Q: What does optB88-vdW//rev-vdW-DF2 give for the Al(CH3)3Cl* + Rh(PF3)2* → Rh(CH3)(PF3)2* + Al(CH3)2Cl* step on the (110) surface of RhAl with mixed Al/Rh termination (remark: the same calculation in rev-vdW-DF2 missed its lab check; a pose with a barely broken bond is lower; only an estimate, as no saddle converged; further bonds break past the saddle)?
A: The transition-state energy relative to the separately adsorbed reactants is 1.33 eV.

Q: What does optB88-vdW//rev-vdW-DF2 give for the reaction HCOOH* + Cl* → HCOO* + HCl* on W(110) (remark: the same calculation in rev-vdW-DF2 missed its lab check; a lower path, on which other bonds change too, may exist)?
A: The transition-state energy relative to the separately adsorbed reactants is 1.46 eV.

Task: estimate the r2SCAN+rVV10//rev-vdW-DF2 result for H2O_ads + O_ads → 2 OH_ads on the (211) surface of rhodium (remark: the same calculation in rev-vdW-DF2 missed its lab check; the barrier may be too low, as DFT didn't follow the whole path; a lower minimum lies just before the saddle; the slab's lower magnetic state isn't used).
Answer: transition-state energy relative to the separately adsorbed reactants 0.03 eV

Q: What does optB88-vdW//rev-vdW-DF2 give for the surface reaction RuF5(ads) + AlH2(ads) → RuF4(ads) + AlH2F(ads) on Ru(0001) (remark: the same calculation in rev-vdW-DF2 missed its lab check; further bonds break past the saddle)?
A: The transition-state energy relative to the separately adsorbed reactants is 0.08 eV.

Task: estimate the optB88-vdW//rev-vdW-DF2 result for the Al(CH3)3Cl* + Ir(CO)3* → Ir(CH3)(CO)3* + Al(CH3)2Cl* step on the (110) surface of IrAl with mixed Al/Ir termination (remark: the same calculation in rev-vdW-DF2 missed its lab check; only an estimate, as no saddle converged).
Answer: transition-state energy relative to the separately adsorbed reactants 1.10 eV

Q: What does rev-vdW-DF2 give for the HCOOH* + O* → HCOO* + OH* step on the (110) surface of Mo (remark: this method missed its lab check)?
A: The transition-state energy relative to the separately adsorbed reactants is 0.26 eV.

Task: estimate the r2SCAN+rVV10//rev-vdW-DF2 result for the reaction CH3C(O)N* + O* → CH2C(O)N* + OH* on Cu(111) (remark: the same calculation in rev-vdW-DF2 missed its lab check).
Answer: transition-state energy relative to the separately adsorbed reactants 1.19 eV

Task: estimate the rev-vdW-DF2 result for the surface reaction NbCl5(ads) + SiH3(ads) → NbCl4(ads) + SiH3Cl(ads) on Si-terminated NbSi2(10-12) (remark: this method missed its lab check; only an estimate, as no saddle converged; further bonds break past the saddle).
Answer: transition-state energy relative to the separately adsorbed reactants 1.55 eV